When LaAuSb2 [P4/nmm, No. 129] is calculated with PET-MAD, Reuss's bound at 300 K, on a structure that the potential relaxed and DFT didn't, the bulk modulus is 60 GPa.